Task: estimate the r²SCAN on r²SCAN+rVV10 geometries result for a C atom (in CH3AlCl; bonded to 3 H and Al, and to Ir of the surface) of reacted AlMe2Cl (split into CH3AlCl (on Ir and O) and CH3 (on O)) on (111) surface of iridium with 25% of its fcc hollows occupied by oxygen in a 2×2 superstructure (coverage 0.98 × 10¹⁴ cm⁻²) (remark: other products may be lower).
Answer: Bader charge of C (ground state) -0.48 e, Bader charge of C (with the core hole, counting its charge) -1.26 e and adsorbate's gain of Bader electrons with the core hole (which overstates the charge transfer) 0.63

Q: What does r2SCAN give for the nitrogen-carbon pair (N(O)–C(O)) in monoclinic hafnium(IV) oxide (P21/c) (charge +1, on the O site with 3 Hf at 2.04 to 2.14 Å, atom: C with 1 N at 1.30 Å and 4 Hf at 2.31 to 2.84 Å, part of the defect)?
A: The Bader charge of C (ground state) is -0.15 e.

Task: estimate the r²SCAN on r²SCAN+rVV10 geometries result for a C atom (in C2H6In; bonded to 3 H and In; one of 2 alike) of reacted InMe3 (split into C2H6In (on O) and CH3 (on Si)) on dehydrated amorphous SiO2 surface exposing strained silicon atoms and bearing 1.4 free OH groups per square nanometer (coverage 0.69 × 10¹⁴ cm⁻²) (remark: one small patch, and a learned potential made the glass; the surface is metastable, as it has a lower form; other products may be lower).
Answer: Bader charge of C (ground state) -0.43 e, Bader charge of C (with the core hole, counting its charge) -1.22 e, adsorbate's gain of Bader electrons with the core hole (which overstates the charge transfer) 0.11 and range of the initial-state C 1s shifts over the like atoms (highest less lowest) 0.18 eV

Q: What does r²SCAN on r²SCAN+rVV10 geometries give for a C atom (in C6H18HfN3; bonded to 3 H and N; C-N 1.44 Å) of the adsorbed product of the step Hf(NMe2)4 → Hf(NMe2)3* + NMe2* on adsorbate-free Ru (0001) facet (coverage 0.99 × 10¹⁴ cm⁻²) (remark: the product may have lower forms)?
A: The Bader charge of C (ground state) is 0.38 e.

Task: estimate the r²SCAN on r²SCAN+rVV10 geometries result for a C atom (in CH3; bonded to 3 H, and to Si of the surface) of reacted HfCp2Me2 (split into C11H13ClHf (with Cl from the slab, with no bond to the surface) and CH3 (on Si)) on Si(100)-(2×1), with one Cl on each dimer atom (coverage 0.85 per nm²) (remark: other products may be lower).
Answer: Bader charge of C (ground state) -0.73 e, Bader charge of C (with the core hole, counting its charge) -1.44 e and adsorbate's gain of Bader electrons with the core hole (which overstates the charge transfer) 0.26

Q: What does r²SCAN on r²SCAN+rVV10 geometries give for a C atom (in C2H5; bonded to 3 H and C) of reacted ZnEt2 (split into C2H5Zn (on O) and C2H5 (on Al)) on amorphous Al2O3 with 7.2 OH per nm² (coverage 0.45 per nm²) (remark: one small patch, and a learned potential made the glass; the surface is metastable, as it has a lower form; other products may be lower)?
A: The Bader charge of C (ground state) is -0.01 e, the Bader charge of C (with the core hole, counting its charge) is -1.09 e and the adsorbate's gain of Bader electrons with the core hole (which overstates the charge transfer) is 0.11.

Q: What does r²SCAN on r²SCAN+rVV10 geometries give for a C atom (bonded to 3 H and Si; one of 2 alike) of intact adsorbed SiMe2(NMe2)2 on O(2×1)/Mo(110) with threefold-hollow adsorption at θ_O = 0.5 (coverage 0.89 × 10¹⁴ cm⁻²)?
A: The Bader charge of C (ground state) is -0.73 e and the range of the initial-state C 1s shifts over the like atoms (highest less lowest) is 0.08 eV.

Task: estimate the r2SCAN result for S on Si's site in 4H-SiC (P63mc) (4H polytype, charge -2, on the Si site with 4 C at 1.88 to 1.89 Å, atom: C with 3 Si at 1.84 to 1.91 Å and 1 S at 1.86 Å, 1.9 Å from the defect).
Answer: Bader charge of C (ground state) -2.13 e and change in the Bader charge of C (from the perfect crystal) 0.60 e

Q: What does r²SCAN on r²SCAN+rVV10 geometries give for a C atom (bonded to 2 H, C and S) of intact adsorbed EtSH on bare AlN(10-10) surface (coverage 1.08 × 10¹⁴ cm⁻²) (remark: at best metastable, as a reacted form is lower)?
A: The Bader charge of C (ground state) is -0.13 e, the Bader charge of C (with the core hole, counting its charge) is -1.06 e and the adsorbate's gain of Bader electrons with the core hole (which overstates the charge transfer) is 0.23.